Formula  Case  Method  Remark  Result
gas-phase reaction SiH3(NMe2) + H2O → SiH3(OH) + HNMe2  -  r²SCAN-D4//PBE0-D3(BJ)  not checked against measurements  molar enthalpy of reaction, Δ_rH_m, at 298 K -36.7 kJ mol⁻¹
the gas-phase reaction MgCl(NiPr2) → MgCl + NiPr2  -  a collision-limit estimate on PBE0-D3(BJ)  not checked against measurements  maximum possible log10 k∞ at 200 °C, k∞ in s⁻¹ -12.5; maximum possible log10 k∞ at 300 °C, k∞ in s⁻¹ -7.1; maximum possible log10 k∞ at 400 °C, k∞ in s⁻¹ -3.3
clean molybdenum (110) surface  reaction F* + H* → HF (ligand's removal by adsorbed hydrogen; following HF → F* + H*), slab model with a 1.12 nm² lateral cell  RPBE//r²SCAN+rVV10  not checked against measurements  E<sub>a</sub> 1.62 eV; E<sub>a</sub>,rev (from adsorbed products) 0.16 eV; effective energy barrier including the desorption step (largest climb from any state to any later state) 1.62 eV
α-quartz SiO<sub>2</sub>  interstitial H, spin-polarized, total moment 1 μB at charge state 0 and 0 μB at charge state -1  HSE06 + one-dimensional multiphonon theory  one charge is never the lowest (negative U); one vibration describes it poorly; near or past the s-wave limit, so it only shows fast capture; depends on where the coupling is taken; such values missed their lab check badly, and real capture can be far faster  direct non-radiative multiphonon capture cross-section for electrons at 300 K, defect initially in charge state 0 7.8e-14 cm²; direct non-radiative multiphonon capture cross-section for electrons at 150 K, defect initially in charge state 0 9.6e-14 cm²; direct non-radiative multiphonon capture cross-section for electrons at 450 K, defect initially in charge state 0 7.4e-14 cm²; C<sub>n</sub> (300 K, direct multiphonon capture, defect charge q = 0 before capture) 1.3e-06 cm³/s; thermal activation energy of σ<sub>n</sub> near 300 K, electron capture at q = 0 -0.01 eV
CH3NC(CH2)O adsorbed on Ru(10-11)  -  r²SCAN+rVV10//rev-vdW-DF2  the same calculation in rev-vdW-DF2 missed its lab check  formation energy relative to CH<sub>4</sub>(g), H<sub>2</sub>O(g), NH<sub>3</sub>(g) and H<sub>2</sub>(g) 2.10 eV
single Cu adatom on the Cu_0.75Au_0.25 surface alloy on Cu(100) (alloyed in the top layer only)  -  GGA-PBEsol  not checked against measurements; the added element's arrangement is assumed  hopping barrier along the easiest diffusion direction 0.643 eV; exchange diffusion barrier with a surface atom 0.655 eV
bare (100) face of TiN  reaction Ru(EtCp)2 → Ru(EtCp)* + EtCp* (Ru(EtCp)2 = bis(ethylcyclopentadienyl)ruthenium), 1.16 nm² supercell, gas pressure 10 Pa  transition-state theory on rev-vdW-DF2//r²SCAN+rVV10  this method missed its lab check on sticking probabilities; a structure isn't fully relaxed; its electronic state is in doubt; with estimated vibrations  log10 of the net rate per site in s⁻¹ at 150 °C, ignoring competing reactions -15.4; log10 of the net rate per site in s⁻¹ at 250 °C, ignoring competing reactions -12.7; log10 of the net rate per site in s⁻¹ at 350 °C, ignoring competing reactions -10.8; log10 of the net rate per site in s⁻¹ at 450 °C, ignoring competing reactions -9.3
single Cu impurity atom in fluorosilicate glass (FSG) (SiOF) with 7% F  charge state +1, E<sub>F</sub> at midgap, averaged over the lowest-energy site of each cell  PBEsol on r²SCAN geometries  not checked against measurements; the glass is a bond-switching model  formation energy with μ_Cu = E(bulk Cu) 2.27 eV; formation energy with μ_Cu set to the energy of an isolated Cu atom -1.81 eV
InGaZnO<sub>4</sub> in the amorphous state  O atom (bonded to 1 In and 3 Zn at 1.89 to 2.29 Å), melt-quench model no. 3, without defects  HSE06 on r²SCAN geometries  such values missed their lab check; a learned potential made the glass  oxygen-17 quadrupolar coupling C_Q 1.47 MHz
amorphous In-Ga-Zn oxide (In:Ga:Zn = 1:3:2)  Ga atom (bonded to 5 O; 3.84 Å from the defect) at an O vacancy holding one H (charge -1; as H on metal; the missing O was bonded to 1 In, 1 Ga and 2 Zn; nearest metals Zn at 1.4 Å, Ga at 1.6 Å, Zn at 2.3 Å, In at 2.4 Å and Ga at 3.4 Å)  r²SCAN  such values missed their lab check; a learned potential made the glass; it may ionize in a larger cell; metals trap two of the electrons, and in HSE06 such forms are almost never as stable as charge +1  gallium-71 quadrupolar coupling C_Q 14.2 MHz; quadrupolar asymmetry parameter η<sub>Q</sub> 0.48
pristine C54 TiSi<sub>2</sub>(001)  F atom (bonded to C; F-C 1.35 Å; one of 2 alike) of intact adsorbed hexafluorobutadiene, coverage = 0.64/nm2  r²SCAN on r²SCAN+rVV10 geometries  the thin slab distorts; the surface is metastable, as it has a lower form; at best metastable, as a reacted form is lower  ground-state partial charge on F from Bader analysis -0.67 e; Bader atomic charge q(F) in the core-hole final state, hole charge counted 0.03 e; Bader electron gain ΔN of the adsorbate in response to core ionization (overestimates the transferred charge) 0.58; spread of the F 1s initial-state shifts across like atoms (highest minus lowest) 0.14 eV
gas-phase protolysis WOCl4 + (CH3)2NNH2 → WO(CH3N(CH3)NH)Cl3 + HCl  -  PBE0-D3(BJ)//ωB97X-D3(BJ)  the same calculation in ωB97M-V missed its lab check on transition metals' reaction enthalpies  H(products) − H(reactants) at 298 K -39.1 kJ mol⁻¹